Within rev-vdW-DF2, Si3H (P-3m1) is found to have a calculated smallest direct gap of 1.368 eV.